DFT results

compound, system, method, remark, minimum bond length from adsorbed-species chlorine to surface silicon [Å]
atomic chlorine on the cobalt/silicon-terminated (100) face of CoSi precovered with silicon at 16.2 atoms/nm², 1.17 nm² cell, rev-vdW-DF2, the surface itself rearranges; the layer rearranges into a lower form than its reference; the layer is metastable, 2.09